## ordered Sn0.4Ge0.2Si0.4 (R3m), -1% biaxial strain in the (0001) plane
LAK results
D(E) averaged from about 0.2 eV below to about 0.2 eV above EF: 0.012 states/eV per atom

## ordered PbZr0.5Ti0.5O3 (P4mm), +0.5% biaxial strain in the (001) plane
DFT (LDA) results
hole conductivity effective mass (directional harmonic mean): 0.499 m₀
strain energy Es: 0.379 meV/atom
mean in-plane stress σ∥ (positive = tensile): 1.083 GPa

## YScSb4 (Amm2)
DFT (PBE) results
formation energy from the elements: -0.59 eV per atom

## ScAg (P4/nmm)
DFT (r2SCAN) results
remark: without LO-TO splitting
maximum zone-center phonon frequency (no LO-TO splitting): 209 cm-1

## InLuO3 (R32)
DFT (PBE) results
remark: doubtful
hole conductivity effective mass (directional harmonic mean): 1.761 m₀

## LaSi2TaO8 (I-4)
MACE-MPA-0 (machine-learned potential) results
K0: 179 GPa

## CuAlTi2O6 (R3), +2.4% biaxial strain in the (0001) plane
r2SCAN+D3(BJ) results
atomic volume: 10.0 Å³ per atom

## CuBr2 (P-3m1)
rev-vdW-DF2 results
magnetization M: 0.33 μB/atom

## CuZnS2 (P3m1), +3% biaxial strain in the (0001) plane, other dimensions held
PET-MAD-S 1.6 (machine-learned potential) results
strain energy Es: 16.75 meV/atom
mean in-plane stress σ∥ (positive = tensile): 4.536 GPa

## Cr2WTa3C6 (P3)
SevenNet-0 (machine-learned potential) results
K0: 239 GPa

## ZrNbCN (P4/mmm), +0.5% biaxial strain in the (001) plane
DFT (PBE) results
atomic volume: 11.9 Å³ per atom

## SnSi2O6 (C222)
hybrid DFT (HSE06) results
computed smallest direct gap: 5.363 eV